First-principles data

At the r²SCAN+U level, KCu(HSeO₃)₂Cl in P2/c shows a NN H–O separation of 1.00 angstrom, a NN Se–O separation of 1.70 angstrom, a NN Cu–O separation of 1.97 angstrom, a NN Cu–Cl separation of 2.57 angstrom and a NN K–O separation of 2.76 angstrom.

According to DFT-r2SCAN, Gd₅O₄(SeO₃)₂Cl₃ in C2/m has a NN Se–O separation of 1.66 angstrom, a NN Gd–O separation of 2.23 angstrom and a NN Gd–Cl separation of 2.86 angstrom.

According to r²SCAN+rVV10, Tl₂PbTcBr₈ in P2/m has a NN Tc–Br separation of 2.49 angstrom, a NN Pb–Br separation of 2.99 angstrom and a NN Tl–Br separation of 3.11 angstrom.

According to DFT-r2SCAN, Sc₂CoSi in Amm2 has a NN Co–Si separation of 2.42 angstrom, a NN Sc–Co separation of 2.74 angstrom and a NN Sc–Si separation of 2.75 angstrom.

According to r²SCAN+rVV10, CaCeBr6 in C2/m has a NN Ce–Br separation of 2.77 angstrom and a NN Ca–Br separation of 2.88 angstrom.

At the r²SCAN+rVV10 level, KTlCuBr₆ in P1 shows a NN Cu–Br separation of 2.44 angstrom, a NN Tl–Br separation of 2.64 angstrom and a NN K–Br separation of 3.21 angstrom.

According to DFT-r2SCAN, Mg₁₃Al₁₄ in Im3̄m has a NN Al–Al separation of 2.77 angstrom, a NN Mg–Mg separation of 2.92 angstrom and a NN Mg–Al separation of 2.99 angstrom.

According to DFT-r2SCAN, SrV2As2 in I4/mmm has a NN V–As separation of 2.52 angstrom and a NN Sr–As separation of 3.29 angstrom.